| Compound | Symmetry | Case | Functional | Remark | Result | experiment |
|---|---|---|---|---|---|---|
| ordered MoS0.5Se0.5Te | P3m1, trigonal | (0001) plane strained biaxially by -1% | LDA | - | strain energy 2.961 meV per atom; average in-plane normal stress (+ tensile, − compressive) -2.245 GPa | - |
| yttrium tantalate | P-4m2, tetragonal | - | PBE | - | harmonic average of the effective mass of holes over crystal directions 1.397 m_e | - |
| Zr5SiN8 | I-4, tetragonal | - | PBE | - | calculated minimum vertical band gap 1.645 eV | - |
| KScPb2O6 | Amm2, orthorhombic | - | r²SCAN | - | largest Pb–ligand distance in the first coordination shell 2.256 Å | - |
| perovskite lanthanum indate | - | - | SevenNet-0+D3(BJ) (machine-learned potential) | - | E − E(R-3c) -46.16 meV per atom | - |
| CaI2 | - | sheet | PBE | - | CBM depth below vacuum 2.9 eV | - |
| ordered Si0.5Ge0.5 | Imm2, orthorhombic | under uniaxial strain of -1.6% in the [100] direction | PET-MAD-S 1.6 (machine-learned potential) | - | strain energy 2.207 meV per atom; σ (uniaxial, tension positive) -2.095 GPa | - |
| WMoS2Se2 | P-6m2 | -1% uniaxial strain along [1-100] | PBE+D3(BJ) | - | CBM effective mass 0.66 m_e | - |
| ferroelectric sodium nitrite | - | +4.5% shear deformation between [001] and [100] | PBE | - | calculated bandgap energy 2.4 eV | unstrained NaNO2 (Imm2): optical gap = 3.14 eV (single crystal, 298 K, approximate, optical absorption edge) |
| HgMg5Se2Te4 | P3m1 | - | HSE06 | - | calculated minimum vertical band gap 1.404 eV | - |
| CoCu3 | Cmmm | - | PET-OMat-S (machine-learned potential) | without LO-TO splitting | top zone-centre optical mode 265 1/cm | - |
| sulfur | P3221, trigonal | (0001) plane strained biaxially by +0.75% | HSE06@PBE | - | calculated bandgap energy 3.0 eV | unstrained S (Fddd): band gap = 2.6 eV (300 K) |